Simulation summary

Q: What does r2SCAN give for In2Ga2ScAlN6 (P1) (remark: doubtful: it includes the strain energy of another functional's geometry)?
A: The energy relative to the composition-weighted average of InGaAlN3 and InGaScN3 in their P21 forms is 13.45 meV per atom.